Simulation summary

Q: What does r2SCAN meta-GGA give for Cu migration by the vacancy mechanism in ZrN (Fm-3m) (on N's site, paired with a vacancy of N) (remark: not checked against measurements)?
A: The vacancy–solute binding energy, positive for attraction is 0.11 eV.

Q: What does r2SCAN molecular dynamics give for a PKA on the N sublattice of Si3N4 (silicon nitride) (β-Si3N4 structure, PKA off the threefold axes with 3 Si neighbors, 182-atom supercell, 0 K, recoil direction [0.1 -0.05 -0.05 1], 38° from the direction to a bonded neighbor, impact parameter 1.1 Å with the Si atom 1.4 Å ahead, single trajectory, PKA energy 20.6 eV)?
A: The recoil atom kinetic energy after 292.77 fs is 0.08 eV.